{"compound": "amorphous Ga-Zn oxide (Ga:Zn = 2:1)", "system": "Ga atom (bonded to 4 O; 3.21 Å from the defect) at an O vacancy holding one H (charge -1; as H on metal; the missing O was bonded to 2 Ga and 2 Zn; nearest metals Ga at 1.1 Å, Ga at 1.7 Å, Zn at 2.5 Å, Ga at 3.2 Å and Zn at 3.4 Å)", "method": "r²SCAN", "remark": "not checked against measurements; a learned potential made the glass; metals trap two of the electrons, and in HSE06 such forms are almost never as stable as charge +1; includes a lasting rearrangement of the glass; without the cell's charged background, about 0.2 eV higher per unit of positive charge; with the core hole its sign may differ", "Ga 1s BE shift (initial state only) vs. mean Ga BE of the defect-free film [eV]": -0.16, "change in the atom's initial-state Ga 1s binding energy on introducing the defect [eV]": 0.09}
{"compound": "T-phase (P42/nmc) Hf0.5Zr0.5O2 (001) film with 4 layers of metal ions and vacuum on both sides", "system": "3.6 x 3.6 x 5.2 Å reference cell for hkl, interleaved Hf and Zr planes, top and bottom surfaces each with 2 H2O adsorbed per 26 Å² cell", "method": "one-shot HSE06 on r2SCAN+rVV10 orbitals and geometries", "remark": "not checked against measurements; it may have no barrier to the lower form; sensitive to the arrangement of H; only metastable", "change in ionization potential relative to the bare film (from the bulk VBM, averaged over both surfaces) [eV]": -2.35}
{"compound": "Ti_Cu substitution at the CSL Σ5 (310)[001] symmetric tilt boundary in θ CuAl2", "system": "solute at its minimum-energy site, area per solute 0.91 nm²", "method": "r²SCAN", "remark": "a lower, rearranged form isn't counted", "shortest Ti-Cu distance from the solute [Å]": 2.55, "shortest Ti-Al distance from the solute [Å]": 2.66, "Q_Bader(Ti solute) [e]": 0.91, "Hirshfeld magnetic moment of the titanium solute [Bohr magnetons]": 0.00, "Ti solute Voronoi volume [Å^3]": 16.1}
{"compound": "otherwise H-covered 4H-SiC(0001) with bilayer steps", "system": "reaction C2H4(g) → C2H4* (addition to dangling bonds; one C atom bonds to each site) at two neighbouring atoms of a step's edge (bare C and bare C), 2.62 nm² cell", "method": "transition-state theory on HSE06-D3(BJ)//r2SCAN+rVV10", "remark": "r2SCAN+rVV10 missed its lab check on barriers; a spin crossing wasn't calculated; a structure isn't fully relaxed; its electronic state is in doubt", "log10 of the reaction rate per free site in s⁻¹ from the gas at 1 Torr and 1100 °C": 2.2, "log10 of the reaction rate per free site in s⁻¹ from the gas at 1 Torr and 1350 °C": 2.4, "log10 of the reaction rate per free site in s⁻¹ from the gas at 1 Torr and 1600 °C": 2.5}
{"compound": "hydroxylated TiO2 (anatase) (001), 4.7 terminal OH/nm^2", "system": "reaction O-H* + TiCl4 → O-TiCl3* + HCl (first ligand exchange), 1.28 nm² simulation cell", "method": "ωB97M-V//r2SCAN+rVV10", "remark": "r2SCAN+rVV10 missed its lab check on barriers; a more strongly bound state lies off this path; other bonds change too", "energy barrier measured from the adsorbed state [eV]": 0.31, "Ea,overall incl. desorption (largest energy increase from any state to a later one) [eV]": 0.55}
{"compound": "Sb_2 on the α-cristobalite SiO2(101) surface, surface F concentration 4.9 nm⁻²", "system": "unreacted adsorbed state", "method": "HSE06+D3(BJ)//r2SCAN+rVV10", "remark": "the same calculation in r2SCAN+rVV10 missed its lab check", "energy of the heaped or upright form less the flat-lying form [eV]": 0.10}
{"compound": "isolated neutral Ga–Ir diatomic system", "system": "energetically most favorable electronic state identified", "method": "scalar-relativistic r2SCAN", "highest occupied one-electron energy level at an internuclear separation of 0.8 Å [eV]": -5.20, "highest occupied one-electron energy level at an internuclear separation of 0.9 Å [eV]": -5.13, "highest occupied one-electron energy level at an internuclear separation of 1 Å [eV]": -5.05, "highest occupied one-electron energy level at an internuclear separation of 1.1 Å [eV]": -4.96, "highest occupied one-electron energy level at an internuclear separation of 1.2 Å [eV]": -4.80, "highest occupied one-electron energy level at an internuclear separation of 1.3 Å [eV]": -4.59}
{"compound": "the gas-phase dissociative electron attachment e⁻ + RhCp(CO)(PF3) → RhCp(CO)⁻ + PF3", "method": "B2GP-PLYP-D3(BJ)//ωB97X-D3(BJ)", "remark": "not checked against measurements", "thermochemical threshold Eth(0 K) [eV]": 1.00}
{"compound": "isolated neutral Xe–Ta diatomic system", "system": "lowest state identified, atoms colliding head-on, vs. initial relative kinetic energy", "method": "scalar-relativistic LDA", "remark": "not checked against measurements; lacks spin-orbit coupling, which matters here", "turning-point distance for a collision energy of 1 eV [Å]": 2.334, "turning-point distance for a collision energy of 3 eV [Å]": 2.132, "turning-point distance for a collision energy of 10 eV [Å]": 1.865, "turning-point distance for a collision energy of 30 eV [Å]": 1.591, "turning-point distance for a collision energy of 100 eV [Å]": 1.279}
{"compound": "polar Pca2₁ phase of Hf0.5Zr0.5O2 with 12.5 cat.% Ti", "system": "σ = 0, single SQS configuration, Hf14Zr14Ti4O64", "method": "HSE06", "remark": "not checked against measurements; uncertain, as one strain is very soft", "Hill average of the bulk modulus, KH [GPa]": 117, "G_VRH [GPa]": 90}
{"compound": "Si at the Rh(111)/TiN(111) coincidence interface with Ti-terminated TiN", "system": "lowest-energy site, one solute atom per 1.00 nm², 16:13 surface unit cell match, twist angle 13.9°, TiN strain -0.4% and -0.4%", "method": "r²SCAN", "remark": "an idealized interface, with no sites tried inside the TiN", "shortest Si-Rh distance from the solute [Å]": 2.60, "Q_Bader(Si solute) [e]": 0.59, "Hirshfeld magnetic moment of the silicon solute [Bohr magnetons]": 0.00, "Si solute Voronoi volume [Å^3]": 13.6}
{"compound": "Al3Hf", "space_group": "I4/mmm", "system": "Hf on Al's site, the 2b Al site, D022 structure", "method": "PBEsol + dilute-defect thermodynamics", "remark": "not checked against measurements", "effective defect formation energy in the stoichiometric compound at low temperature [eV]": 1.08}
{"compound": "ZB gallium(III) arsenide", "system": "Ga-site Ba (Ba_{Ga}), defect charge -1, Ba in a relaxed off-site position, scattering by free carriers excluded, 1e20 defects per cm³", "method": "HSE06 (partly with r2SCAN force constants) + T-matrix and Boltzmann transport", "remark": "the same calculation in r2SCAN missed its lab check on dopants that give free carriers; the defect's scattering is probably a little low; from a small supercell, whose images affect the defect strongly; rough, as an atom is too loosely held to be harmonic", "lattice thermal conductivity at 300 K with defect scattering from force-constant changes only [W/m·K]": 15.2}
{"compound": "the reaction CH2* → CH* + H* on Si-terminated PtSi(011) (axes b < a < c)", "method": "harmonic transition-state theory on rev-vdW-DF2", "remark": "this method missed its lab check on barriers; the surface itself rearranges", "log10 of the reverse reaction rate per site in s⁻¹ at unit coverages and 300 °C": 1.9}
{"compound": "elementary step cyclo[C(CH2CH3)(SiH3)CHCHCHCH]_ads → cyclo[C(CH2CH3)(SiH2)CHCHCHCH]_ads + H_ads at the Si-terminated NiSi2(111) surface", "method": "rev-vdW-DF2", "remark": "not checked against measurements", "reaction energy with each species adsorbed separately [eV]": -0.75}
{"compound": "the reaction CHCCHC* → 2 CHC* on Ru(10-11)", "method": "r2SCAN+rVV10//rev-vdW-DF2", "remark": "not checked against measurements", "reaction energy with each species adsorbed separately [eV]": -0.38}
{"compound": "α-PdCl2 (110)", "system": "reaction Pd(NH3)* + 2 Cl* → Pd vacancy + PdCl2(NH3)(g) at a top Pd atom (originally bonded to 4 Cl), in-plane supercell area: 1.55 nm2", "method": "rev-vdW-DF2//r2SCAN+rVV10", "remark": "not checked against measurements", "desorption energy (E_des) of the etch product [eV]": 3.55}
{"compound": "the gas-phase dissociative ionization e⁻ + GaMe2(NHMe) → GaMe(NHMe)⁺ + CH3 + 2 e⁻", "method": "r2SCAN-D4//ωB97X-D3(BJ)", "remark": "not checked against measurements", "thermochemical threshold Eth(0 K) [eV]": 9.29}
{"compound": "CH3C(CH3)NCCH2 adsorbed on Ni/Si-terminated NiSi(111)", "method": "rev-vdW-DF2", "closest C(ads)–Ni(surf) contact [Å]": 2.03, "closest C(ads)–Si(surf) contact [Å]": 1.94, "closest N(ads)–Si(surf) contact [Å]": 1.79, "longest C-C bond length in the adsorbate [Å]": 1.53, "longest intra-adsorbate C-N bond length [Å]": 1.48}
{"compound": "an O vacancy near the interface of amorphous HfO2 on amorphous In3GaZn2O8", "system": "2.8 Å into the amorphous In3GaZn2O8 from interface 2, total charge +2, reaction: H in the O vacancy + H on a nearby anion → the vacancy + H2", "method": "r²SCAN", "remark": "one path at one site in one model; the reactants have a lower arrangement; only H's modes are counted, with one too many at the saddle; not checked against measurements", "ZPE correction to the forward barrier (H) [eV]": -0.077, "ZPE correction to Ea,fwd with D in place of H [eV]": -0.055, "zero-point energy correction to the reverse barrier for hydrogen [eV]": -0.019, "ZPE correction to the reverse activation energy (D) [eV]": -0.014, "ΔE_ZPE (reaction, H) [eV]": -0.058, "zero-point energy correction to the reaction energy, with deuterium [eV]": -0.041}
{"compound": "N3≡Ga• dangling bond near the Al2O3/Al0.25Ga0.75N(0001) interface", "system": "0.9 Å into the Al0.25Ga0.75N from interface 1, the Ga face, (0001), of Al0.25Ga0.75N against Al2O3, total charge 0, reaction: Ga-H + H2O → Ga-OH + H2", "method": "r²SCAN", "remark": "one path at one site in one model; not checked against measurements", "Ea (forward) [eV]": 0.77}
{"compound": "gas-phase reaction BiH2(NMe2) → BiH + HNMe2", "method": "transition-state theory on CCSD(T)//PBE0-D3(BJ)", "remark": "not checked against measurements; the products need a change of spin", "log10 of the HPL rate constant k∞ in s⁻¹ at 200 °C": -1.6, "log10 of the HPL rate constant k∞ in s⁻¹ at 300 °C": 1.0, "log10 of the HPL rate constant k∞ in s⁻¹ at 400 °C": 2.8}
{"compound": "O vacancy in the vicinity of the a-Al2O3/a-ZrO2 interface", "system": "5.4 Å deep in amorphous ZrO2 measured from interface 1, site bonded to 3 Zr atoms, Fermi level at its own VBM, O2 molecules as reservoir", "method": "HSE06", "remark": "one site in one model; not checked against measurements", "formation energy for a defect charge of +1 [eV]": 1.77, "formation energy for a defect charge of 0 [eV]": 5.78}
{"compound": "*CH3C(C)CH2 → *CH3C(C)CH + *H on the Al/Co-terminated CoAl(110) facet", "method": "harmonic transition-state theory on optB88-vdW//rev-vdW-DF2", "remark": "the same calculation in rev-vdW-DF2 missed its lab check on barriers", "log10 of the forward rate coefficient in s⁻¹ at 200 °C": 5.4, "log10 of the forward rate coefficient in s⁻¹ at 300 °C": 6.7, "log10 of the forward rate coefficient in s⁻¹ at 400 °C": 7.7, "log10 of the reverse reaction rate per site in s⁻¹ at unit coverages and 300 °C": 5.1}
{"compound": "the reaction AlHF2* → AlHF* + F* on Al-terminated RuAl(100)", "method": "harmonic transition-state theory on optB88-vdW//rev-vdW-DF2", "remark": "the same calculation in rev-vdW-DF2 missed its lab check on barriers", "log10 of the forward rate coefficient in s⁻¹ at 200 °C": 3.4, "log10 of the forward rate coefficient in s⁻¹ at 300 °C": 5.1, "log10 of the forward rate coefficient in s⁻¹ at 400 °C": 6.3, "log10 of the reverse reaction rate per site in s⁻¹ at unit coverages and 300 °C": 8.6, "base-10 logarithm of the reactive sticking coefficient at 300 °C": 0.0}
{"compound": "protolysis reaction TiBr4(g) + (CH3)2NNH2(g) → Ti(CH3N(CH3)NH)Br3(g) + HBr(g)", "method": "ωB97X-D3(BJ)", "entropy of reaction at 298 K and 1 bar [J/(mol K)]": -15.4, "ZPE correction to ΔH_rxn [kJ mol⁻¹]": -13.8}
{"compound": "the aqueous equilibrium [La(H2O)9]³⁺ + C6H4O2²⁻ ⇌ [La(C6H4O2)(H2O)7]⁺ + 2 H2O", "system": "ligand, in any protonation state: catecholate", "method": "PBE0-D3(BJ)/SMD//B3LYP-D4 with no outer waters", "remark": "the same calculation in ωB97M-V/SMD missed its lab check; the method's mean absolute error on like measurements is 8.8 log units", "log10 of the association constant at 25 °C": 20.8}
{"compound": "the gas-phase reaction SiH3I → SiH2 + HI", "method": "ωB97M-V//PBE0-D3(BJ)", "heat of reaction at 298 K (ΔH, negative if exothermic) [kJ mol⁻¹]": 296.2, "Gibbs free energy of reaction at 298 K and 1 bar [kJ mol⁻¹]": 254, "Gibbs free energy of reaction at 500 K and 1 bar [kJ mol⁻¹]": 224, "Gibbs free energy of reaction at 700 K and 1 bar [kJ mol⁻¹]": 196}
{"compound": "SiBr4 adsorbed on bare Ge(100), with buckled dimers (p(2×2))", "system": "coverage 0.78 per nm², reacted: split into SiBr3 (on Ge) and Br (on Ge), 1 Br-Si bond opened", "method": "HSE06-D3//r2SCAN+rVV10", "remark": "the same calculation in r2SCAN+rVV10 missed its lab check; other products may be lower", "adsorption energy with surface reaction, referenced to the gas-phase molecule (exothermic negative) [eV]": -2.52}
{"compound": "amorphous InGaZnO4 (cooled at 270 K/ps)", "system": "Zn atom (bonded to 4 O; 3.67 Å from the defect) at an O vacancy holding one H (charge -1; as H on metal; the missing O was bonded to 1 In, 1 Ga and 1 Zn; nearest metals Zn at 1.5 Å, Ga at 2.0 Å, In at 2.8 Å, In at 3.2 Å and Ga at 3.3 Å)", "method": "r²SCAN", "remark": "such values missed their lab check; a learned potential made the glass; it may ionize in a larger cell; metals trap two of the electrons, and in HSE06 such forms are almost never as stable as charge +1; the sign means little, as η is near 1", "⁶⁷Zn quadrupole coupling C_Q (eQV_zz/h) [MHz]": -16.6, "quadrupolar asymmetry parameter ηQ": 0.99}
{"compound": "elemental silicon-I", "system": "pair made of Au on a lattice site and interstitial H (Au_{Si}–H_{i}), charge +1, spin 1/2, about C1 symmetry, nucleus: Si with 4 Si at 2.35 to 2.36 Å, 3.8 Å from the atom with the most spin", "method": "DD-PBE0 on HSE06 geometries", "spin density integrated over the atom's Voronoi cell [electrons]": 0.032}
{"compound": "F⁻ attack on Ge(OH)3-H in water with cleavage of the Ge–H bond", "system": "associative pathway, 3 additional explicit waters, etchant concentration 1 mol/L", "method": "ωB97M-V/SMD//B3LYP-D4", "remark": "this method missed its lab check; the change with temperature is unreliable; ωB97M-V's barriers for Ge and SiGe are far above those from measured etch rates", "Gibbs energy of activation at 80 °C taken as the largest increase from the reactants or any preceding minimum [kJ mol⁻¹]": 160.9, "log10 of the Eyring rate constant per bond (s⁻¹) at 80 °C and 1 M etchant": -10.9}